We ran HSE06 hybrid DFT on an Al dopant on a Pt site (next to 8 Cu and 4 Pt) in Pt5PdCu6 intermetallic (space group P2/m, No. 10) (1 in 10) (remark: doubtful: it includes the strain energy of another functional's geometry) and found that its ΔE_sub is -2.1 eV.
We ran BEEF-vdW on a C dopant on a N site (next to 3 Mg, 1 Ti and 2 Zr) in Mg2ZrTiN4 (magnesium zirconium titanium nitride) (space group P2/m, No. 10) (1 in 16) and found that its ΔE_sub is 3.5 eV.
We ran HSE06 hybrid DFT on a Ge dopant on an In site in Au2InAl3 intermetallic (space group P-4m2, No. 115) (1 in 4) and found that its ΔE_sub is 0.5 eV.
When an In dopant on a Sn site in SnSi3CGe3 (space group R3m, No. 160) (1 in 4) is calculated with DFT-LDA, the ΔE_sub is 0.0 eV.
We ran GGA-PBEsol on Pt substituting for Ni in InNiBi (space group F-43m) (1 in 8) and found that its ΔE_sub is -0.7 eV.
We ran rev-vdW-DF2 on Ru substituting for Bi in Bi4Ge3O12 (space group I-43d) (1 in 8) (remark: doubtful: it includes the strain energy of another functional's geometry) and found that its ΔE_sub is 3.6 eV.
When a Pb dopant on a Ga site (site 1 of 2) in MgScGa6 intermetallic (space group P4/mmm, No. 123) (1 in 24) is calculated with r2SCAN meta-GGA, the ΔE_sub is 0.8 eV.
We ran GGA-PBEsol on Sb substituting for Sn in Ba2Ir2SnSi (space group P4mm) (1 in 4) and found that its ΔE_sub is -0.3 eV.
We ran optPBE-vdW on Mg substituting for Ag (site 1 of 2) in Ag3BiSe4 (space group I-42m) (1 in 12) (remark: doubtful: it includes the strain energy of another functional's geometry) and found that its ΔE_sub is -2.5 eV.
When a W dopant on a Sn site in Cu3Au-type Pd3Sn (1 in 8) is calculated with HSE06 hybrid DFT (remark: doubtful: it includes the strain energy of another functional's geometry), the ΔE_sub is 2.8 eV.
When S substituting for Se (5-fold site) in KZrSe2F (space group P21/m) (1 in 16) is calculated with HSE06 hybrid DFT (remark: doubtful: it includes the strain energy of another functional's geometry), the ΔE_sub is -0.2 eV.
We ran SCAN+rVV10 on a Br dopant on a S site (site 3 of 3) in CdHg2S3 (cadmium mercury sulfide) (space group Cc, No. 9) (1 in 18) (remark: doubtful: it includes the strain energy of another functional's geometry) and found that its ΔE_sub is 0.0 eV.
When a Sb dopant on a S site in Rb2TaSCl5 (space group I4mm, No. 107) (1 in 4) is calculated with DFT-LDA (remark: doubtful: it includes the strain energy of another functional's geometry), the ΔE_sub is 4.1 eV.
We ran PET-MAD-S 1.6 (machine-learned potential) on a Cl dopant on a S site in PdS (palladium sulfide) (space group P-3m1, No. 164) (under +2% of biaxial strain in the (0001) plane, 1 in 18) and found that its ΔE_sub is 0.0 eV.
When a Ni dopant on a Hg site in zincblende mercury sulfide (1 in 16) is calculated with GGA-PBEsol, the ΔE_sub is 0.4 eV.
When Zn substituting for Ga in Ag2GaAlO4 (space group I-4) (1 in 4) is calculated with GGA-PBEsol, the ΔE_sub is 2.4 eV.